Zr2CdIn3 (Cmmm, No. 65), (131) facet by r²SCAN (remark: on (131), N next to In and Zr, H to Zr) => adsorption energy ΔE_ads of NH3 dissociated into neighboring fragments, calculated with r2SCAN -1.27 eV